First-principles data

r²SCAN ΔSCF on r²SCAN+rVV10 geometries predicts that a C atom (in CH3; bonded to 3 H, and to Ga of the surface) of reacted AlMe2Cl (split into CH3AlCl (on Ga and N) and CH3 (on Ga)) on bare GaN(10-10) (coverage 1.01 per nm²) (remark: not checked against measurements; other products may be lower) has a ΔE_B(C 1s) relative to gaseous Me2AlCl (reference C bound to 3 H and Al) of -1.83 eV, an initial-state term of the C 1s core-level shift versus C with 3 H and Al neighbours in AlMe2Cl vapour of -0.10 eV and a ΔE_FS(C 1s) vs. C(3 H, Al) in AlMe2Cl(g) of -1.73 eV.

rev-vdW-DF2 with HSE06 band edges gives Ca(Mg) in tetragonal MgZnSe2 in P-4m2, No. 115 (ordered structure, atoms exchanged with the bulk elements) (remark: not checked against measurements) a formation energy with the Fermi level at midgap of -0.48 eV and a most stable charge state with the Fermi level at midgap of 0.00 e.

HSE06 on r²SCAN geometries predicts that a Zn atom (bonded to 4 O; 2.58 Å from the defect) at interstitial H (charge +1; as a hydroxyl; nearest metals Zn at 2.6 Å, In at 2.6 Å, In at 2.7 Å, Zn at 2.9 Å and Ga at 3.2 Å) in amorphous InGaZnO4 (cooled at 270 K/ps) (remark: such values missed their lab check; a learned potential made the glass; includes a lasting rearrangement of the glass) has a ⁶⁷Zn C_Q of -14.1 MHz.

HISS gives a Si dangling bond (backed by two Si and one Ge) with added NH2 near the interface of HfO2/SiO2 on Si0.75Ge0.25(001) strained to Si (0.5 Å beneath interface 1 in Si0.75Ge0.25, upper (001) Si0.75Ge0.25–SiO2 interface) (remark: one site in one model; the site was built around H, so may be tight; a lower structure may be missing; its depth differs with its charge; not checked against measurements) a BE relative to a free NH2 radical (positive = bound), charge state 0 initial and final of 3.95 eV, a binding energy (bound if positive) w.r.t. the free NH2 radical, p-type limit with E_F at the VBM of Si0.75Ge0.25 of 3.95 eV, a NH2 binding energy vs. the free radical, positive when bound, E_F at Si0.75Ge0.25 mid-gap of 3.95 eV and a NH2 removal energy to a free NH2 radical with E_F at the Si0.75Ge0.25 conduction-band minimum of 3.67 eV.

HSE06 at r²SCAN's lattice predicts that a vacancy of N next to interstitial H in BN in F-43m (charge +2, C3v symmetry, local vibrational mode: the only one) (remark: the H fills the vacancy; may lie within the host's longitudinal optical band) has a harmonic wavenumber for a supercell of 96 lattice sites with single-k-point sampling of 1380 cm⁻¹.

HSE06 on r²SCAN geometries gives an O atom (bonded to 3 In at 2.09 to 2.11 Å) in amorphous In-Ga-Zn oxide (In:Ga:Zn = 10:1:1) (defect-free, quenched sample 5) (remark: such values missed their lab check; a learned potential made the glass) a C_Q(¹⁷O) of 5.53 MHz.

PBEsol predicts that the band of the C-C stretch of CH3 bonded to C (mixed with the rock of CH3 bonded to C; bend of CH bonded to two C and Ru; one mode per cell) at the reacting site after the step Ru(EtCp)2 → C14H17Ru* + H* (Ru(EtCp)2 dissociates at a C-H bond of an ethyl's CH3) on Ir(111), with a quarter layer of O in fcc hollows (2×2) (1.0 nm² cell) (remark: the product may have lower forms) has a ⟨d⟩ of the stretching bonds of 1.519 Å.

r2SCAN gives He(i) in cubic Mo3Si in Pm-3n, No. 223 (most favorable position, He surrounded by 3 Mo and 2 Si atoms) a ħω_min of the three He normal modes (frozen host) of 61 meV, an energy quantum of the second-highest of the three localised helium vibrations with the host held fixed of 61 meV and a highest vibrational mode energy ħω of He (host atoms fixed) of 72 meV.